Calculated properties

[DFT-r2SCAN] UBi6O12 in No. 148: in-plane (ab) hole effective mass = 1.9 m_e, effective hole mass along the crystallographic c axis = 1.2 m_e
[DFT-r2SCAN] GaAu2AgSr in No. 119: shear modulus of elasticity = 10.2 GPa, modulus of elasticity = 29.3 GPa, Poisson's coefficient ν = 0.43, density = 9.79 g/cm^3, bulk modulus B = 71.3 GPa, universal elastic anisotropy index = 0.68
[DFT-r2SCAN] Mg6InGa in P4/mmm: plasma energy ħω_p = 7.41 eV, rms band velocity at the Fermi level = 10.9 ×10⁵ m/s, interconnect figure of merit ρλ = 10.1 ×10⁻¹⁶ Ω m², lowest plasma frequency ω_p = 7.23 eV, largest principal value of ω_p = 7.50 eV, resistivity × MFP along the best axis = 9.87 ×10⁻¹⁶ Ω m²
[DFT-r2SCAN] Ru4VSc3 in No. 166: K_0 = 178 GPa
[DFT-r2SCAN] Rh2AgGa2 in P4/mbm: interband part of Im ε(ω) at a photon energy of 0.5 eV = 61, interband part of Im ε(ω) at a photon energy of 0.75 eV = 39, interband part of Im ε(ω) at a photon energy of 1 eV = 33, interband part of Im ε(ω) at a photon energy of 1.25 eV = 24, interband part of Im ε(ω) at a photon energy of 1.5 eV = 21, interband part of Im ε(ω) at a photon energy of 2 eV = 12
[DFT-r2SCAN] BaRuZnP in P4/nmm: interband part of Im ε(ω) at a photon energy of 0.5 eV = 28, interband part of Im ε(ω) at a photon energy of 0.75 eV = 22, interband part of Im ε(ω) at a photon energy of 1 eV = 21, interband part of Im ε(ω) at a photon energy of 1.25 eV = 24, interband part of Im ε(ω) at a photon energy of 1.5 eV = 16, interband part of Im ε(ω) at a photon energy of 2 eV = 13
[DFT-HSE06] LiSrP in P63/mmc: theoretical direct band gap = 2.17 eV, theoretical energy gap including spin-orbit interaction = 2.07 eV
[r2SCAN+rVV10] CsKNaSb in P-3m1: Cs 5p orbital occupancy per atom = 6.0, Cs 5p-band center vs. VBM (occupied states) = -9.67 eV, K 3p orbital occupancy per atom = 6.0, K 3p-band center vs. VBM (occupied states) = -14.63 eV, Sb 5s orbital occupancy per atom = 1.8, Sb 5s-band center vs. VBM (occupied states) = -7.30 eV